Calculated properties

DFT (r2SCAN) gives Co3Y2Si [R-3m, rhombohedral] an absorption of a small sphere in water (400 to 700 nm) of 16 μm²/μm³ and an absorption of a small sphere in water (700 to 1350 nm) of 4.5 μm²/μm³.